PBEsol (partly with r²SCAN force constants) + T-matrix and Boltzmann transport predicts that iron in an interstitial position in rutile SnO$_2$ (P4$_2$/mnm) (q = +3, S = 5/2, n$_{def}$ = 1×10²⁰ cm⁻³, without phonon–carrier scattering, orientational average) (remark: the same calculation in r2SCAN missed its lab check on dopants that give free carriers; the defect's scattering is probably a little low; leaves out scattering by the defect's spin or reorientation; rough, as an atom is too loosely held to be harmonic) has a suppression of the phonon thermal conductivity at 300 K of 42 % and an additional thermal resistivity at 300 K of 19 m K/kW.
PBEsol (partly with r²SCAN force constants) + T-matrix and Boltzmann transport predicts that H on O's site in beta-Ga2O3 (C2/m) (threefold (two tetrahedral Ga neighbors) O site, charge +1, no free-carrier scattering, 1e20 defects/cm³, averaged over directions) (remark: the same calculation in r2SCAN missed its lab check on dopants that give free carriers; the defect's scattering is probably a little low; probably a little high, from the phonon mesh) has a suppression of the phonon thermal conductivity at 300 K of 9.4 % and an additional thermal resistivity at 300 K of 6.1 m K/kW.
HSE06 (partly with r²SCAN force constants) + T-matrix and Boltzmann transport predicts that the germanium monovacancy (V_Ge) in zinc-blende GeSi (ordered structure, +2 charge state, defect concentration 1×10²⁰ cm⁻³, electron-phonon scattering neglected) (remark: the same calculation in r2SCAN missed its lab check on dopants that give free carriers; from a small supercell, whose images affect the defect strongly; the real, disordered material conducts heat much less well; a lower structure may have been missed; this charge state may not be the stable one; rough, as an atom is too loosely held to be harmonic) has a suppression of the phonon thermal conductivity at 300 K of 83 % and an additional thermal resistivity at 300 K of 37 m K/kW.
HSE06 (partly with r²SCAN force constants) + T-matrix and Boltzmann transport gives a copper-for-carbon substitution in zinc-blende SiC (q = +3, Cu relaxed off-site to a vacancy–interstitial-like geometry, no electron–phonon scattering, defect density 1e20 cm⁻³) (remark: the same calculation in r2SCAN missed its lab check on dopants that give free carriers; the defect's scattering is probably a little low; may not be converged in the phonon mesh; from a small supercell, whose images affect the defect strongly) a suppression of the phonon thermal conductivity at 300 K of 67 % and an additional thermal resistivity at 300 K of 3.8 m K/kW.